When rhombohedral barium rhodium antimonide BaRh2Sb in R-3m, rhombohedral is calculated with DFT-PBEsol, the N(E) within ~0.2 eV of E_F is 0.421 states/eV per atom, the average electron speed at the Fermi level is 4.247 10⁵ m/s, the Hill-averaged shear modulus G_H is 26.25 GPa, the E_Hill is 69.93 GPa, the elastic constant C11 is 156.2 GPa and the elastic constant C12 is 68.42 GPa.
When rhombohedral Nb2V3Al intermetallic in R-3m, rhombohedral (biaxially strained by +2.4% in the (11-20) plane) is calculated with HSE12s, the volume per atom is 15.2 Å³/atom.
We ran r2SCAN+D3(BJ) on monoclinic SiSeSF5 in Cm, monoclinic and found that its N(E) within ~0.4 eV of E_F is 0.122 states/eV per atom and its highest Γ-point phonon frequency of the simulation cell is 824.2 1/cm.
We ran DFT-PBEsol on monoclinic Ag2CdSiSe3Te in Cm, monoclinic (+3% (100) biaxial strain, out-of-plane dimension fixed) (remark: doubtful: the gap is so narrow that the bands may be crossed or inverted) and found that its computed E_g (direct) is 0.168 eV.
When cubic LiYRhBi intermetallic in F-43m, cubic is calculated with DFT (LDA), the m_h* (harmonic average over directions) is 0.269 m₀.
When monoclinic Ag2ZnSiSSe3 in Cm, monoclinic (-2.4% (100) biaxial strain, out-of-plane dimension fixed) is calculated with DFT (r2SCAN), the lowest ω_opt(Γ) (< 0 if imaginary) is 35.03 1/cm.
When orthorhombic La2Al3Sn intermetallic in Pmm2, orthorhombic is calculated with DFT (r2SCAN), the electrical resistivity at 300 K is 41.8 uOhm cm.
When hexagonal InAs (indium monoarsenide) in P63/mmc, hexagonal is calculated with MS1, the N(E) within ~0.4 eV of E_F is 0.413 states/eV per atom.